DFT results

hexagonal Sn2GaLa6 (space group #189) / r2SCAN / J_s: 0.19 T / DOS spin polarization at E_F: 98 %
tetragonal Zn2RuY3 (space group #123) / r2SCAN / average net Bader charge per Y atom: 1.50 e / average net Bader charge per Ru atom: -1.86 e / average net Bader charge per Zn atom: -1.32 e
trigonal AlMnNaF6 (space group #163) / r²SCAN+U / EFG tensor eigenvalue V_zz for F: 8.50 ×10²¹ V/m² / fluorine electric field gradient (EFG) asymmetry parameter: 0.43
rhombohedral ordered Hf0.75Ti0.25N (space group #166) / r2SCAN / imaginary dielectric function ε_2 (interband only) at 3 eV: 1.4 / imaginary dielectric function ε_2 (interband only) at 5 eV: 3.4
tetragonal Sn4Au3MgBa2 (space group #115) / r2SCAN / unscreened Drude plasma frequency ħω_p: 4.25 eV / lowest unscreened intraband plasma energy over electric-field directions: 3.00 eV / energy of the lowest-lying plasmon: 11.32 eV / solar absorptivity of the opaque material: 44 % / visible light transmittance of a 10 nm film: 31 % / width of the hyperbolic region: 0.00 eV
cubic CoMgLa3 (space group #221) / r2SCAN / cell volume per atom: 31 A^3/atom
CsPtIO6 (space group P312) / r2SCAN / density of states effective mass for electrons: 3.1 m₀ / N_C (300 K): 1.4e+20 per cm³ / energy separation to the next conduction band: 0.65 eV / hole effective mass: 14 m₀ / m_dh*: 26 m₀ / VB effective density of states at 300 K: 3.4e+21 per cm³
hexagonal TlZnCe (space group #194) / r2SCAN / intraband plasma frequency: 1.73 eV / root-mean-square Fermi velocity: 2.96 ×10⁵ m/s / product of resistivity and mean free path: 54.6 ×10⁻¹⁶ Ω m² / minimum plasma energy ħω_p: 1.57 eV / ω_p,max: 1.80 eV / electrical resistivity times electron mean free path (ρ·λ) for transport along the best axis: 52.8 ×10⁻¹⁶ Ω m²
LiBrO4·H2O (space group C2/c) / r2SCAN / slope of E_g versus pressure: 20.3 meV/GPa / calculated dE_g/d ln V: -0.56 eV / calculated volume deformation potential of the minimum direct band gap: -0.64 eV / inverse volume compressibility: 27.5 GPa
NiPd3Ga2 (space group Ibam) / r2SCAN / average atomic basin volume of nickel from Bader analysis: 11.9 Å³ / average atomic basin volume of palladium from Bader analysis: 16.8 Å³ / average atomic basin volume of gallium from Bader analysis: 11.8 Å³
tetragonal ordered Sr4.5Ca0.5Si3 (space group #87) / r2SCAN / volume-normalised absorption cross-section of a small spherical particle in water over 400–700 nm: 14 μm²/μm³ / volume-normalised absorption cross-section of a small spherical particle in water over 700–1350 nm: 3.7 μm²/μm³
orthorhombic ZnNi4B (space group #71) / r2SCAN / imaginary dielectric function ε_2 (interband only) at 0.5 eV: 121 / imaginary dielectric function ε_2 (interband only) at 0.75 eV: 72 / imaginary dielectric function ε_2 (interband only) at 1 eV: 51 / imaginary dielectric function ε_2 (interband only) at 1.25 eV: 36 / imaginary dielectric function ε_2 (interband only) at 1.5 eV: 25 / imaginary dielectric function ε_2 (interband only) at 2 eV: 15